Calculated properties

formula, symmetry, system, method, remark, result
monoclinic hafnia, No. 14, "nearest-neighbor C(O)–Ta(Hf) pair, lowest-energy structure taken separately for each charge", r²SCAN, the supercell may bias an open shell's anisotropy; not checked against measurements, "lowest principal value of the force dipole tensor at defect charge q = +2, Fermi level at the top of the valence band (positive when it dilates the crystal) -3.1 eV; middle principal elastic dipole moment at charge +2, Fermi level at VBM (sign convention: positive expands the crystal) 1.8 eV; P_max(q = +2, EF = E_VBM), largest eigenvalue of the elastic dipole tensor (positive = expansion) 6.1 eV"
α-aluminum oxide, -, "nearest-neighbor Ca(Al)–F(O) pair, lowest-energy structure taken separately for each charge", HSE06, not checked against measurements, "P_min (q = 0), lowest principal value of the elastic dipole tensor Pij (P > 0 for expansion) 15.5 eV; intermediate eigenvalue of the elastic dipole tensor in charge state 0 (positive for lattice expansion) 21.1 eV; P1 in the 0 charge state (elastic dipole principal values ordered P1 ≥ P2 ≥ P3, positive for dilatation of the crystal) 25.2 eV"
aluminum nitride, -, "nearest-neighbor B(Al)–Hf(Al) pair, lowest-energy structure taken separately for each charge", DD-r2SCAN, not checked against measurements, "lowest principal value of the force dipole tensor at defect charge q = +1, Fermi level at the top of the valence band (positive when it dilates the crystal) -5.7 eV; middle principal elastic dipole moment at charge +1, Fermi level at VBM (sign convention: positive expands the crystal) -3.8 eV; P_max(q = +1, EF = E_VBM), largest eigenvalue of the elastic dipole tensor (positive = expansion) -0.6 eV"
beta-Ga2O3, C2/m, "Fe on Ga's site next to Hf on Ga's site, in its lowest form at each charge", r²SCAN, the supercell may bias an open shell's anisotropy; not checked against measurements, "P_min (q = 0), lowest principal value of the elastic dipole tensor Pij (P > 0 for expansion) 12.6 eV; intermediate eigenvalue of the elastic dipole tensor in charge state 0 (positive for lattice expansion) 12.9 eV; P1 in the 0 charge state (elastic dipole principal values ordered P1 ≥ P2 ≥ P3, positive for dilatation of the crystal) 15.3 eV"